Computed values

r2SCAN run on InGaZnO₄ in the amorphous state, In atom (with a share of the trapped electrons; neighbours O at 2.09, 2.13 and 2.17 Å; nearest metal Ga at 2.73 Å; 1.41 Å from the defect) at an O vacancy (charge 0; the missing O was bonded to 2 In and 1 Ga; nearest metals In at 1.4 Å, Ga at 1.7 Å, In at 2.2 Å, Ga at 3.7 Å and Ga at 3.7 Å) (remark: a learned potential made the glass) finished: increase in s-electron count within the atomic sphere relative to the same atom without the defect = 0.09